DFT results

Within r2SCAN on HSE06 geometries, an interstitial fluorine atom complexed with a substitutional aluminum impurity at the gallium site in wurtzite GaN in P6_3mc, No. 186 (charge 0, spin 1/2, about Cs symmetry, nucleus: Ga with 4 N at 1.94 to 1.95 Å, 1.94 Å from the atom with the most spin, mean of 2 alike) (remark: this charge is never the stable one) is found to have a ⁶⁹Ga quadrupole coupling constant of 18.2 MHz and a local spin population from Voronoi analysis of -0.007 electrons.
A substitutional indium impurity at the gallium site complexed with a substitutional aluminum impurity at the gallium site in β-Ga2O3 (charge 0, on the Ga site with 6 O at 1.94 to 2.07 Å, atom: O with 1 Ga at 1.83 Å, 1 Al at 1.86 Å and 1 In at 2.10 Å, 1.9 Å from the defect) was studied in PBEsol ΔSCF on r2SCAN geometries (remark: such values missed their lab check), where its O 1s binding energy shift with respect to the corresponding site in the pristine bulk equals -0.15 eV and its ΔE_B(O 1s) relative to the perfect-crystal O site average equals -0.37 eV.
Within r2SCAN, an interstitial hydrogen atom complexed with a vacancy in diamond (C) (q = -2, point group Cs) (remark: may depend on the cell's size and k-points) is found to have a H–C bond length at the defect of 1.096 Å and a net spin magnetic moment of 1 μ_B.
polar orthorhombic (Pca21) Hf0.5Zr0.5O2 with Sr on 6.25% of the cation sites and compensating vacancies on 3.12% of the O sites (biaxially strained (-2%) (001) film, single Hf15Zr15Sr2O62 SQS, coherent polarization reversal by exchange of the polar and nonpolar spacer layers) was studied in r2SCAN+rVV10, where its cell volume per cation at the saddle point equals 33.18 Å3 and its calculated bandgap (at the transition state) equals 4.08 eV.
Within PBEsol, rock-salt SrO with 8 Ba for Sr in 16 formula units (one quasi-random cell, stress-free, space group P1, pseudocubic axes a ≤ b ≤ c, single domain at 0 K and fixed strain) (remark: not checked against measurements) is found to have an effective dielectric constant along the a axis over a ±1 MV/cm field range of 62.9, a dielectric polarisation induced along a by a 1 MV cm⁻¹ field in the lower-permittivity sense of 5.26 μC/cm², a stored energy density at 1 MV/cm along a (stiffer field polarity) of 2.36 J/cm³, a field-induced polarization along a at 1 MV/cm (softer sense) of 5.70 μC/cm² and an energy storage density at 1 MV/cm along the a axis, in the softer sense of 2.63 J/cm³.
Cr migration by the interstitial mechanism in Ti2N in P42/mnm was studied in RPBE on r2SCAN geometries (remark: not checked against measurements; a lower path may be missing), where its activation energy for migration in the [001] direction equals 0.21 eV, its upper bound on the migration barrier for three-dimensional diffusion equals 1.86 eV and its dissolution energy of Cr at the rate-limiting saddle point (reference: bulk chromium) equals 4.75 eV.
A C atom (bonded to H and 2 O) of intact adsorbed HCOOH on buckled-dimer Si0.5Ge0.5(100)p(2×2) surface without adsorbates (at a coverage of 0.82/nm²) was studied in r2SCAN ΔSCF on r2SCAN+rVV10 geometries (remark: not checked against measurements; one random arrangement of the alloy), where its initial-state C 1s binding-energy shift referenced to C with one H and 2 O neighbors in gas-phase HCOOH equals 2.30 eV.
Within r2SCAN+rVV10, Pca2₁ HfO2 with Y on 6.25% and Nb on 6.25% of the cation sites (biaxially strained (-2%) (001) film, single Hf28Y2Nb2O64 SQS, coherent polarization reversal by exchange of the polar and nonpolar spacer layers) (remark: this method missed its lab check; real films switch at far lower fields) is found to have an intrinsic switching field from the maximum slope of the energy path, forward of 16.8 MV/cm and an intrinsic switching field from the maximum slope of the energy path, backward of 18.1 MV/cm.
Within HSE06 on r2SCAN geometries, a Zn atom (bonded to 4 O and 1 H; to 4 O without the defect; 1.86 Å from the defect) at an O vacancy holding one H (charge -1; as H on metal; the missing O was bonded to 2 In and 2 Zn; nearest metals In at 1.4 Å, In at 2.3 Å, Zn at 2.4 Å, Zn at 3.1 Å and Zn at 3.1 Å) in In-Ga-Zn oxide (amorphous, 2:1:3 metal atomic ratio) (remark: such values missed their lab check; a learned potential made the glass; it may ionize in a larger cell; metals trap two of the electrons, and in HSE06 such forms are almost never as stable as charge +1) is found to have a C_Q(⁶⁷Zn) of -18.9 MHz.
Within rev-vdW-DF2, the band of the bend of OH bonded to two Zn (the highest in wavenumber of 3 such; one mode per cell) at the reacting site before the step O-MoO2Cl* + H2O → O-MoO2(OH)* + HCl (earlier: MoO2Cl2 binds at O-H and loses Cl as HCl) on InGaZnO4 (amorphous, surface OH: 6.9 nm⁻²) (A_cell = 1.2 nm²) (remark: not checked against measurements; one small patch, and a learned potential made the glass) is found to have an infrared intensity I_⊥ (per cell, field perpendicular to the surface plane) of 3.8 km/mol.
Within r2SCAN+rVV10, Cr_1 on monolayer MoSe2 (remark: this method missed its lab check on metal adatoms) is found to have an adsorption energy relative to the free atom (negative = bound) of -1.152 eV.
A Cl atom (bonded to 2 Hf of the surface) of the adsorbed product of the step SiCl4 → SiCl3* + Cl* on pristine (-111) facet of m-HfO2 (at a coverage of 0.76/nm²) was studied in HSE06 ΔSCF on r2SCAN+rVV10 geometries (remark: its lab check passed, but had no case like this; the product may have lower forms), where its Cl 2p3/2 BE (vs. E_vac of the adsorbate-free surface, one-point calibration to experiment) equals 203.40 eV.